DFT results

Q: What does r2SCAN give for GaAuMg$_2$ (space group P2$_1$/m)?
A: The resistivity times mean free path along worst axis is 17.6 ×10⁻¹⁶ Ω m².

Task: estimate the r2SCAN result for Y2ON (space group C2/c).
Answer: nearest neighbours (Y–N) 2.38 Å and nearest neighbours (Y–O) 2.41 Å

Task: estimate the r²SCAN+rVV10 result for CH$_7$N$_7$O$_4$ (space group P-1).
Answer: bulk modulus 20 GPa

Q: What does r²SCAN+rVV10 give for CsRbS2 (space group Pnma)?
A: The electron mass (along b) is 0.30 m_e, the electron mass (along a) is 1.4 m_e and the electron mass (along c) is 3.0 m_e.

Q: What does r²SCAN + SOC give for C18H14N4O2S (space group P-1)?
A: The valence spin splitting is 0.00 meV, the valence spin splitting coefficient α is 0.00 eV Å, the conduction spin splitting is 0.00 meV and the conduction spin splitting coefficient α is 0.00 eV Å.

Q: What does r²SCAN shifted to the HSE06 gap give for CmTeF (space group P4/nmm)?
A: The computed onset above band gap is 0.40 eV, the onset of direct absorption at 10 per μm is 2.23 eV, the direct absorption at 589 nm is 8.2 per μm and the efficiency of an ideal solar cell 0.5 μm thick by direct absorption is 23.4 %.

Q: What does r2SCAN give for V9Mo2 (space group C2/m)?
A: The bulk modulus is 196 GPa.

Task: estimate the HSE06 result for W$_3$VCs$_2$O$_{12}$ (space group R-3m).
Answer: sizes of the largest moments within atomic spheres (V) 0.78 μB

Q: What does r2SCAN give for K$_4$IO$_6$ (space group R-3c)?
A: The volume is 18 Å³ per atom.

Task: estimate the r2SCAN result for Ga$_2$Au$_2$Ni (space group P2$_1$/m).
Answer: absorption of a small sphere in water (400 to 700 nm) 15 μm²/μm³ and absorption of a small sphere in water (700 to 1350 nm) 4.0 μm²/μm³

Task: estimate the r2SCAN result for CuPd$_2$Hf (space group P4/mmm).
Answer: computed band gap with spin-orbit coupling 0.00 eV

Q: What does r2SCAN give for SnCo$_3$Zr$_2$ (space group P6$_3$/mmc)?
A: The interband ε2 (3 eV) is 15 and the interband ε2 (5 eV) is 8.8.

Q: What does r2SCAN give for Pd$_4$MgSc$_5$ (space group P4/mmm)?
A: The states at the Fermi level is 0.69 per eV per atom.

Q: What does r2SCAN give for Zr8C5 (space group R-3m)?
A: The bulk modulus is 159 GPa.

Task: estimate the r2SCAN result for Ba6Sr2Ag (space group P-6m2).
Answer: nearest neighbours (Ba–Ag) 3.38 Å, nearest neighbours (Ba–Ba) 4.05 Å and nearest neighbours (Ba–Sr) 4.39 Å

Task: estimate the r2SCAN result for YMgRh2 (space group P4/mmm).
Answer: colour CIELAB (L*) 79, colour CIELAB (a*) -1, colour CIELAB (b*) 7 and colour CIELAB (C*) 7